Computed values

formula; space group; theory; compression modulus [GPa]
MgSb₄O₈; P1̄; MACE-MPA-0 (machine-learned potential); 75